{"formula": "GaAlO3", "sg": "R-3", "case": "-1.6% biaxial strain in the (0001) plane", "xc": "PET-MAD-S 1.6+D3(BJ) (machine-learned potential)", "minimum optical phonon frequency ω_min at the Γ point (imaginary modes negative) [1/cm]": 191.3}
{"formula": "Mg4SeTe3", "sg": "P3m1", "xc": "PBE", "minimum optical phonon frequency ω_min at the Γ point (imaginary modes negative) [1/cm]": 31.50, "⟨ε∞⟩": 5.335, "orientationally averaged refractive index in the long-wavelength limit": 2.310}
{"formula": "CdHgZnSe3", "sg": "P3m1", "xc": "Stillinger-Weber (force field)", "minimum optical phonon frequency ω_min at the Γ point (imaginary modes negative) [1/cm]": 43.32}
{"formula": "HfPd2", "sg": "I4/mmm", "case": "+2.4% biaxial strain in the (001) plane", "xc": "PET-OMAD-S (machine-learned potential)", "minimum optical phonon frequency ω_min at the Γ point (imaginary modes negative) [1/cm]": 119.6}